Simulation summary

We ran r2SCAN meta-GGA on Zn3ScAlO6 (space group R3m) (at T = 600 K) and found that its κph ∥ a is 12 W/(m·K), its lattice thermal conductivity along the b axis is 12 W/(m·K) and its κL along c is 4.7 W/(m·K). When ScWF6 (space group R-3) (at T = 300 K) is calculated with r2SCAN+U, the κph ∥ a is 3.7 W/(m·K), the lattice thermal conductivity along the b axis is 3.7 W/(m·K) and the κL along c is 5.2 W/(m·K).